{"formula": "BaSnS2", "sg": "#6", "xc": "PBEsol", "E_form [eV atom⁻¹]": -1.35}
{"formula": "Mo4GeSn3", "sg": "#187", "xc": "MACE-MPA-0 (machine-learned potential)", "remark": "doubtful: it relaxed to a cell whose proportions differ from the given one's by over 8%", "E_form [eV atom⁻¹]": 0.23}
{"formula": "HfTiN", "sg": "#129", "xc": "HSE06", "E_form [eV atom⁻¹]": -1.27}
{"formula": "NbRuCuAl", "sg": "#216", "xc": "LDA", "E_form [eV atom⁻¹]": -0.29}
{"formula": "Ba3OTe2", "sg": "#164", "xc": "HSE06", "E_form [eV atom⁻¹]": -2.03}
{"formula": "Pt2CoNiCu2Al4", "sg": "#8", "xc": "OFR2", "remark": "doubtful: it includes the strain energy of another functional's geometry", "E_form [eV atom⁻¹]": -0.47}
{"formula": "Y4ZrSc3P4", "sg": "#12", "xc": "PBEsol", "E_form [eV atom⁻¹]": -1.15}
{"formula": "InBi2O4Br", "sg": "P4/mmm", "xc": "LDA", "E_form [eV atom⁻¹]": -1.62}
{"formula": "CsRbTe", "sg": "F-43m", "xc": "HSE06", "E_form [eV atom⁻¹]": -1.12}
{"formula": "calcium nitride fluoride", "sg": "#166", "xc": "rev-vdW-DF2", "remark": "doubtful: it includes the strain energy of another functional's geometry", "E_form [eV atom⁻¹]": -2.20}
{"formula": "Ag4IClBr2", "sg": "#82", "xc": "r2SCAN", "E_form [eV atom⁻¹]": -0.51}
{"formula": "Pb5SeTe4", "sg": "#160", "xc": "PBEsol", "E_form [eV atom⁻¹]": -0.18}
{"formula": "orthorhombic cesium lead bromide", "xc": "HSE06", "E_form [eV atom⁻¹]": -1.46}
{"formula": "InAlBP3", "sg": "Pmn21", "xc": "optB88-vdW", "remark": "doubtful: it includes the strain energy of another functional's geometry", "E_form [eV atom⁻¹]": -0.26}
{"formula": "Ca6Si2SO", "sg": "#12", "xc": "BEEF-vdW", "E_form [eV atom⁻¹]": -1.23}
{"formula": "Ba2SrW2O9", "sg": "#166", "xc": "r2SCAN+D3(BJ)", "remark": "doubtful: it includes the strain energy of another functional's geometry", "E_form [eV atom⁻¹]": -2.97}